{"formula": "LaP2Pd8", "sg": "C2/m, monoclinic", "xc": "r²SCAN", "ρλ product along the least favorable axis [×10⁻¹⁶ Ω m²]": 24.8}
{"formula": "La6S3Se2Si", "sg": "C2/m, monoclinic", "xc": "r²SCAN+rVV10", "ρλ product along the least favorable axis [×10⁻¹⁶ Ω m²]": 34.8}
{"formula": "Al9GdNi3", "sg": "R32, rhombohedral", "xc": "r²SCAN", "ρλ product along the least favorable axis [×10⁻¹⁶ Ω m²]": 34.3}
{"formula": "CuInPt2", "sg": "P4/mmm, tetragonal", "xc": "r²SCAN", "ρλ product along the least favorable axis [×10⁻¹⁶ Ω m²]": 19.2}
{"formula": "Y8Ru", "sg": "P-62m", "xc": "r²SCAN", "ρλ product along the least favorable axis [×10⁻¹⁶ Ω m²]": 80.1}
{"formula": "InMgSn2", "sg": "Cmcm, orthorhombic", "xc": "r²SCAN", "ρλ product along the least favorable axis [×10⁻¹⁶ Ω m²]": 15.8}
{"formula": "As5Sc4Y", "sg": "Immm, orthorhombic", "xc": "r²SCAN", "ρλ product along the least favorable axis [×10⁻¹⁶ Ω m²]": 60.9}
{"formula": "AgLa3Sn", "sg": "C2/m, monoclinic", "xc": "r²SCAN", "ρλ product along the least favorable axis [×10⁻¹⁶ Ω m²]": 37.8, "degree of transport spin polarisation [%]": 14}
{"formula": "S5Y6Zn", "sg": "C2/m, monoclinic", "xc": "r²SCAN", "ρλ product along the least favorable axis [×10⁻¹⁶ Ω m²]": 27.5}
{"formula": "Ba2Bi3", "sg": "Immm", "xc": "r²SCAN+rVV10", "ρλ product along the least favorable axis [×10⁻¹⁶ Ω m²]": 188}
{"formula": "Co3Ir2Nb3", "sg": "Pmmm, orthorhombic", "xc": "r²SCAN", "ρλ product along the least favorable axis [×10⁻¹⁶ Ω m²]": 29.7}
{"formula": "Cu2Mg4Y3", "sg": "C2/m, monoclinic", "xc": "r²SCAN", "ρλ product along the least favorable axis [×10⁻¹⁶ Ω m²]": 25.2}
{"formula": "AlPt4Si3Zr2", "sg": "P-4m2, tetragonal", "xc": "r²SCAN", "ρλ product along the least favorable axis [×10⁻¹⁶ Ω m²]": 40.6}
{"formula": "CaAg2Al3", "sg": "P6/mmm", "xc": "r²SCAN", "ρλ product along the least favorable axis [×10⁻¹⁶ Ω m²]": 16.5}
{"formula": "Cu2ScSi2", "sg": "I4/mmm, tetragonal", "xc": "r²SCAN", "ρλ product along the least favorable axis [×10⁻¹⁶ Ω m²]": 18.7}
{"formula": "La2Si", "sg": "C2/m, monoclinic", "xc": "r²SCAN", "ρλ product along the least favorable axis [×10⁻¹⁶ Ω m²]": 165}
{"formula": "Ta7Te12", "sg": "C2/m, monoclinic", "xc": "r²SCAN+rVV10", "ρλ product along the least favorable axis [×10⁻¹⁶ Ω m²]": 146, "degree of transport spin polarisation [%]": 26}
{"formula": "BaPd2Sn3", "sg": "C2/m, monoclinic", "xc": "r²SCAN", "ρλ product along the least favorable axis [×10⁻¹⁶ Ω m²]": 35.8}
{"formula": "Co3Ta", "sg": "R-3m, rhombohedral", "xc": "r²SCAN", "ρλ product along the least favorable axis [×10⁻¹⁶ Ω m²]": 19.8, "degree of transport spin polarisation [%]": -16}
{"formula": "FeGe4Ni", "sg": "I4/mcm, tetragonal", "xc": "r²SCAN", "ρλ product along the least favorable axis [×10⁻¹⁶ Ω m²]": 25.6}
{"formula": "Mg3Sn6Y", "sg": "P2_1/m, monoclinic", "xc": "r²SCAN", "ρλ product along the least favorable axis [×10⁻¹⁶ Ω m²]": 72.0}
{"formula": "NiTi4Zn3", "sg": "P4/mmm, tetragonal", "xc": "r²SCAN", "ρλ product along the least favorable axis [×10⁻¹⁶ Ω m²]": 144}
{"formula": "A-site-ordered BaLaMn2O6", "xc": "r²SCAN+U", "ρλ product along the least favorable axis [×10⁻¹⁶ Ω m²]": 31.6, "degree of transport spin polarisation [%]": 100}
{"formula": "Al4TiV2", "sg": "I4/mmm, tetragonal", "xc": "r²SCAN", "ρλ product along the least favorable axis [×10⁻¹⁶ Ω m²]": 35.7}
{"formula": "AgCa2Ga7", "sg": "P-4m2, tetragonal", "xc": "r²SCAN", "ρλ product along the least favorable axis [×10⁻¹⁶ Ω m²]": 64.2}
{"formula": "AgCaGa", "sg": "C2/m, monoclinic", "xc": "r²SCAN", "ρλ product along the least favorable axis [×10⁻¹⁶ Ω m²]": 29.3}
{"formula": "AsCEu2O7", "sg": "P-1, triclinic", "xc": "r²SCAN", "ρλ product along the least favorable axis [×10⁻¹⁶ Ω m²]": 271, "degree of transport spin polarisation [%]": 100}
{"formula": "B8La5Si2", "sg": "P4/mbm, tetragonal", "xc": "r²SCAN", "ρλ product along the least favorable axis [×10⁻¹⁶ Ω m²]": 150}
{"formula": "Ag2Ba2Ca", "sg": "P4/mbm, tetragonal", "xc": "r²SCAN", "ρλ product along the least favorable axis [×10⁻¹⁶ Ω m²]": 33.8}
{"formula": "AgBiCa2", "sg": "P4/mmm, tetragonal", "xc": "r²SCAN+rVV10", "ρλ product along the least favorable axis [×10⁻¹⁶ Ω m²]": 50.7}
{"formula": "CuNiSn2Y", "sg": "I-4m2, tetragonal", "xc": "r²SCAN", "ρλ product along the least favorable axis [×10⁻¹⁶ Ω m²]": 16.8}
{"formula": "AuCu6Sn", "sg": "P-6m2, hexagonal", "xc": "r²SCAN", "ρλ product along the least favorable axis [×10⁻¹⁶ Ω m²]": 13.9}